r²SCAN predicts that an O atom (bonded to 1 Ga and 3 Zn; 2.65 Å from the defect) at an O vacancy (charge +2; the missing O was bonded to 1 In, 1 Ga and 2 Zn; nearest metals In at 2.4 Å, Zn at 2.4 Å, Ga at 2.6 Å, Zn at 3.0 Å and Zn at 3.2 Å) in InGaZnO₄ quenched into the amorphous state at 270 K ps⁻¹ (remark: not checked against measurements; a learned potential made the glass; without the cell's charged background, about 0.2 eV higher per unit of positive charge; with the core hole its sign may differ) has an initial-state O 1s core-level binding energy shift relative to the O average in the defect-free film of 0.36 eV and a defect-induced initial-state shift in the O 1s binding energy of the same atom of 0.26 eV.